Task: estimate the r2SCAN result for a Ca atom occupying a Ba lattice site (14-fold site) in tetragonal BaGe2P2 in P4_2mc (substitution level 1/8).
Answer: lattice constant a 7.634 Å, lattice constant c 8.504 Å, mean distance from the doped site to its 14 nearest neighbours 3.523 Å and change in volume per atom -1.093 %